At the r²SCAN+rVV10 level, a shorted PbTiO3-based FeCAP (P4mm phase, (001) orientation) with Pt(001) electrodes (25 cation planes thick, ending in TiO2, fcc Pt strained to fit the film, abrupt single-domain model, planes counted from the interface that the polarization points away from) (remark: not checked against measurements) shows an out-of-plane polar cation-anion offset in cation plane 1 of 0.28 Å, an out-of-plane polar cation-anion offset in cation plane 2 of 0.43 Å, an out-of-plane polar cation-anion offset in cation plane 3 of 0.33 Å, an out-of-plane polar cation-anion offset in cation plane 4 of 0.45 Å, an out-of-plane polar cation-anion offset in cation plane 5 of 0.33 Å and an out-of-plane polar cation-anion offset in cation plane 6 of 0.45 Å.
According to scalar-relativistic r²SCAN, a neutral Ru atom interacting with a neutral Os atom in vacuum (lowest-energy state found, separate α and β spatial orbitals) has a net number of unpaired spins (0.45 Å apart) of 4, a net number of unpaired spins (0.5 Å apart) of 4, a net number of unpaired spins (0.6 Å apart) of 6, a net number of unpaired spins (0.7 Å apart) of 6, a net number of unpaired spins (0.9 Å apart) of 4 and a net number of unpaired spins (1 Å apart) of 4.
According to r²SCAN+rVV10, the band of the O-H stretch of OH bonded to two Zr (the lower in wavenumber of 2 such; one mode per cell) at the reacting site after the step O-H* + MoO2Cl2 → O-MoO2Cl* + HCl on hydroxyl-covered monoclinic ZrO2(-111) with 4.5 bridged OH groups per nm² (cell area 1.3 nm²) (remark: not checked against measurements; the product may have lower forms) has an infrared intensity (per cell, field normal to the surface) of 11 km/mol.
According to DFT-r2SCAN, the fcc-Rh(111)/C40-VSi2(0001) interface (bottom layer first, 3 lower to 1 upper surface cells, strain at most 1.4%, close-packed rows parallel) (remark: an idealized interface) has a net Bader charge per area of the lower Rh of -7.0 e/nm² and a net Bader charge per area of the upper VSi2 of 7.0 e/nm².
According to r²SCAN+rVV10, pristine m-HfO2(-111) after substitution of S for 5.3 O/nm² (1.31 nm² surface cell) has a highest occupied level of the slab's upper half (relative to vacuum) of -6.56 eV and a lowest unoccupied level of the slab's upper half (relative to vacuum) of -3.94 eV.
At the HSE06-D3//r²SCAN+rVV10 level, SiH2 adsorbed on α-quartz SiO2(0001) with 9.7 geminal silanols per nm² (coverage 0.70 per nm², intact) (remark: the same calculation in r2SCAN+rVV10 missed its lab check) shows an adsorption energy (negative if bound) of -1.21 eV.
According to DFT-r2SCAN, the Sb-C pair (Sb(Si)–C(i)) in Si-I (charge -1, Cs symmetry, local vibrational mode: the highest of 3) has a harmonic wavenumber of 1021 cm-1, a harmonic wavenumber (64-site cell, one k-point) of 1050 cm-1 and a harmonic wavenumber (¹³C in place of ¹²C at the defect's C) of 988 cm-1.
At the transition-state theory on rev-vdW-DF2//r²SCAN+rVV10 (no better than guessing on published processes) level, the initial uptake of tris(dimethylamino)silane after the inhibitor (dimethylamino)trimethylsilane (100 Pa; a layer with a one-molecule gap in each cell wherever it stays) on bare Ru(0001) versus amorphous SiO2 with 4.1 OH per nm² (precursor at 10 Pa) (remark: this method missed its lab check on sticking probabilities; first steps on ideal surfaces, not a film's selectivity; one patch of a glass that a learned potential made; the slab has a lower form; this approach missed its lab check on selectivity; uptake on Ru(0001) may be too high; uptake on SiO2 is rough) shows a log10 of the uptake rate on Ru(0001) over that on SiO2 (150 °C) of 12.1 and a log10 of the uptake rate on Ru(0001) over that on SiO2 (250 °C) of 11.2.
At the transition-state theory on RPBE with rev-vdW-DF2's prefactor level, a single Ni adatom on bare tetragonal W2N(001), of the β-Mo2N type (remark: the same calculation in r2SCAN+rVV10 missed its lab check on barriers; the adatom is metastable, as it's lower once it enters or rearranges the surface; the surface is metastable, as it has a lower form) shows a rate per path of hopping in the second easiest direction (25 °C) of 9.7e-07 s⁻¹, a rate per path of hopping in the second easiest direction (100 °C) of 0.0046 s⁻¹, a rate per path of hopping in the second easiest direction (250 °C) of 70 s⁻¹ and a rate per path of hopping in the second easiest direction (400 °C) of 15000 s⁻¹.
At the LAK on r²SCAN geometries level, a Ga atom (bonded to 4 O; 3.33 Å from the defect) at an O vacancy holding one H (charge -1; as H on metal; the missing O was bonded to 3 Ga; nearest metals Ga at 1.8 Å, Ga at 2.2 Å, Ga at 2.4 Å, Ga at 2.8 Å and Zn at 3.2 Å) in amorphous InGaZnO_x (In/Ga/Zn molar ratio 1/4/1) (remark: such values missed their lab check; a learned potential made the glass; it may ionize in a larger cell; metals trap two of the electrons, and in HSE06 such forms are almost never as stable as charge +1) shows a quadrupole coupling C_Q of ⁷¹Ga of -24.0 MHz.
According to RPBE on rescaled PBEsol geometries, the close-packed A-type step (square microfacet) on the N-terminated (111) surface of TiN (space group Fm-3m, no. 225) (stepped (223) surface, terraces 12.0 Å across, non-reconstructed one-layer step, edge termination of second-lowest PBEsol formation energy with chemical potentials halfway between their limits, most undercoordinated atom Ti (3 neighbors), depleted in N by 1.3 atoms per repeat length relative to bulk and terraces) (remark: such dipoles came out smaller than the few measured ones) has a step dipole moment per period (positive if it lowers the work function) of 2.093 D.
At the PBE0-D3(BJ)//ωB97X-D3(BJ) level, gaseous Si(SiMe3)F3 (name: trifluoro(trimethylsilyl)silane) shows a vertical ionization energy of 10.29 eV and an adiabatic ionization energy of 9.25 eV.
At the PBE0-D3(BJ) level, gaseous Fe(CO)4(thf) (thf: tetrahydrofuran) shows a dipole moment of 5.73 D, a HOMO energy of -6.24 eV, a calculated HOMO-LUMO gap of 4.69 eV, a zero-point energy of 403.5 kJ/mol, a standard entropy at 298 K of 522 J/(mol K) and a harmonic wavenumber of the strongest infrared band of 2059 cm-1.
At the PBEsol (partly with r²SCAN force constants) + T-matrix and Boltzmann transport level, S on N's site in BN (space group F-43m) (charge +1, no free-carrier scattering, 1e20 defects/cm³) (remark: the same calculation in r2SCAN missed its lab check on dopants that give free carriers; the defect's scattering is probably a little low) shows a lattice thermal conductivity at 300 K (free paths limited by boundaries to 20 nm) of 59.8 W/(m K), a lattice thermal conductivity at 300 K (free paths limited by boundaries to 100 nm) of 157 W/(m K) and a lattice thermal conductivity at 300 K (free paths limited by boundaries to 1000 nm) of 328 W/(m K).
According to B2GP-PLYP-D3(BJ)//ωB97X-D3(BJ), NH2⁻ formation from Ta(NH2)3 by gas-phase DEA with loss of neutral Ta(NH2)2 (remark: not checked against measurements) has a thermochemical threshold energy at 0 K of 3.68 eV.
According to PBEsol (partly with r²SCAN force constants) + T-matrix and Boltzmann transport, a Hf dopant on a Ge site in rutile GeO2 (space group P42/mnm, no. 136) (uncharged defects at 1E20/cm3, mean over crystal directions) (remark: the same calculation in r2SCAN missed its lab check) has a lattice thermal conductivity at 300 K (free paths limited by boundaries to 20 nm) of 12.0 W/(m K), a lattice thermal conductivity at 300 K (free paths limited by boundaries to 100 nm) of 19.5 W/(m K) and a lattice thermal conductivity at 300 K (free paths limited by boundaries to 1000 nm) of 27.1 W/(m K).
At the transition-state theory on rev-vdW-DF2//r²SCAN+rVV10 level, the reaction Mo(MeCp)(CO)2(NO) → O* + C8H7MoNO2* (Mo(MeCp)(CO)2(NO) = dicarbonyl(methylcyclopentadienyl)(nitrosyl)molybdenum) at a full inhibitor layer of (dimethylamino)trimethylsilane (bound by SiMe3(NMe2) → SiC5H14N* + ½ H2; 2.0 per nm²) on clean Mo(110) (supercell area 1.54 nm², p_gas = 10 Pa) (remark: not checked against measurements; from a constrained structure, not a true saddle; the inhibitors move aside, over an unknown barrier; the rate leaves out the wait in a deeper state, so may be far too fast; the top may be a constrained point on the way into the layer; with estimated vibrations) shows a log10 of the net rate per site in s⁻¹, ignoring competing reactions (150 °C) of -2.6, a log10 of the net rate per site in s⁻¹, ignoring competing reactions (250 °C) of -2.5 and a log10 of the net rate per site in s⁻¹, ignoring competing reactions (350 °C) of -2.4.
At the rev-vdW-DF2 level, CCCCC adsorbed on the Al/Ir termination of IrAl(110) (remark: this method missed its lab check) shows a formation energy (against CH4(g) and H2(g)) of 9.72 eV.
According to r²SCAN with semicore states, a Ga atom (bonded to 4 O at 1.82 to 1.86 Å) in gallium zinc oxide (amorphous, 1 Ga per 2 Zn) (quenched structure 2, no defects) (remark: such values missed their lab check; a learned potential made the glass) has a quadrupole coupling C_Q of ⁷¹Ga of 8.2 MHz.
According to HSE06 on r²SCAN+rVV10 geometries, a 180° ferroelectric domain wall lying in the (11-20) plane of wurtzite Al0.750Yb0.250N ({11-20} inversion domain boundary, 240 sites, one random draw of the alloy disorder) (remark: not checked against measurements) has a wall energy of 248 mJ/m² and a mean barrier for the wall to move one step, held flat of 190 mJ/m².
At the DFT-r2SCAN level, a Ga atom (neighbours O at 1.81, 1.82 and 1.84 Å; H at 1.69 Å; nearest metal Ga at 2.99 Å; 1.69 Å from the defect) at an O vacancy holding one H (charge +1; as H on metal; the missing O was bonded to 3 Ga; nearest metals Ga at 1.7 Å, Ga at 1.9 Å, Ga at 2.0 Å, Zn at 3.5 Å and Zn at 3.5 Å) in amorphous In-Ga-Zn oxide (In:Ga:Zn = 1:3:2) (remark: not checked against measurements; a learned potential made the glass; without the cell's charged background, about 0.2 eV higher per unit of positive charge; with the core hole its sign may differ) shows an initial-state Ga 1s binding-energy shift (relative to its element's mean in the defect-free film) of 0.37 eV and an initial-state Ga 1s binding-energy shift (relative to the same atom without the defect) of 0.42 eV.
At the r²SCAN-D4//ωB97X-D3(BJ) level, the gas-phase ion-pair formation e⁻ + Nb(NtBu)Br → NbBr⁻ + NtBu⁺ (rearranged) + e⁻ (remark: not checked against measurements; a ground state's spin is unsure) shows a thermochemical threshold energy at 0 K of 9.95 eV.
At the rev-vdW-DF2 level, the reaction CO* → C* + O* on Si-terminated NbSi2(10-12) (remark: not checked against measurements; the surface itself rearranges) shows a reaction energy (each species adsorbed separately) of -1.03 eV.
According to r²SCAN+rVV10, the reaction [C2H3O2]* + Ru(dmbd)(CO)3 → [C2H3O2]Ru(dmbd)(CO)2* + CO (Ru(dmbd)(CO)3 = tricarbonyl(2,3-dimethylbutadiene)ruthenium) at a full inhibitor layer of acetic acid (bound by AcOH → C2H3O2* + ½ H2; 6.7 per nm²), less one molecule per cell, on bare Cu(111) (1.48 nm² cell) (remark: an unconfirmed saddle) has a reacting Ru-O distance at the transition state of 2.65 Å and a reacting Ru-C distance at the transition state of 2.46 Å.